First-principles data

According to r²SCAN on rescaled PBEsol geometries, a free-standing 0.68 nm thick (111) film of Pt in Fm-3m (3-atomic-layer slab, ordered F adsorption on the top side at a coverage of 7.5 × 10¹⁴ atoms/cm²) (remark: not checked against measurements) has an adsorption energy per F atom (against ½ F2, negative if bound, without zero-point energy) of -2.17 eV.